DFT results

Task: estimate the r2SCAN meta-GGA result for Mg3Sc4 [I4/mmm, tetragonal].
Answer: scandium 3d density of states at the Fermi energy per eV per scandium atom 0.65

Task: estimate the r2SCAN meta-GGA result for PdSc2B6 [Pbam, orthorhombic].
Answer: scandium 3d density of states at the Fermi energy per eV per scandium atom 0.51, palladium 4d density of states at the Fermi energy per eV per palladium atom 0.51 and boron 2p density of states at the Fermi energy per eV per boron atom 0.17

Task: estimate the r2SCAN meta-GGA result for CuSr [Pnma, orthorhombic].
Answer: strontium 4d density of states at the Fermi energy per eV per strontium atom 0.59 and copper 3d density of states at the Fermi energy per eV per copper atom 0.056

Task: estimate the r2SCAN meta-GGA result for Ru2NiLa4 [Fdd2, orthorhombic].
Answer: lanthanum 5d density of states at the Fermi energy per eV per lanthanum atom 0.60, lanthanum 4f density of states at the Fermi energy per eV per lanthanum atom 0.058, nickel 3d density of states at the Fermi energy per eV per nickel atom 0.23 and ruthenium 4d density of states at the Fermi energy per eV per ruthenium atom 0.41

Task: estimate the r2SCAN meta-GGA result for CuPtRh6 [C2/m, monoclinic].
Answer: rhodium 4d density of states at the Fermi energy per eV per rhodium atom 1.23, platinum 5d density of states at the Fermi energy per eV per platinum atom 1.08 and copper 3d density of states at the Fermi energy per eV per copper atom 0.45

Task: estimate the r2SCAN meta-GGA result for Ga2Nb3Ti [Cmmm, orthorhombic].
Answer: titanium 3d density of states at the Fermi energy per eV per titanium atom 1.13, niobium 4d density of states at the Fermi energy per eV per niobium atom 0.67, gallium 4s density of states at the Fermi energy per eV per gallium atom 0.014 and gallium 4p density of states at the Fermi energy per eV per gallium atom 0.20

Q: What does r2SCAN meta-GGA give for Ga4RhNi2Ca [R-3m, rhombohedral]?
A: The calcium 3d density of states at the Fermi energy per eV per calcium atom is 0.24, the nickel 3d density of states at the Fermi energy per eV per nickel atom is 0.56, the rhodium 4d density of states at the Fermi energy per eV per rhodium atom is 0.53, the gallium 4s density of states at the Fermi energy per eV per gallium atom is 0.061 and the gallium 4p density of states at the Fermi energy per eV per gallium atom is 0.27.

Task: estimate the r2SCAN+rVV10 result for NpSbTe [P4/nmm, tetragonal].
Answer: neptunium 6d density of states at the Fermi energy per eV per neptunium atom 0.035, neptunium 5f density of states at the Fermi energy per eV per neptunium atom 0.16, antimony 5s density of states at the Fermi energy per eV per antimony atom 0.013, antimony 5p density of states at the Fermi energy per eV per antimony atom 0.12, tellurium 5s density of states at the Fermi energy per eV per tellurium atom 0.002 and tellurium 5p density of states at the Fermi energy per eV per tellurium atom 0.11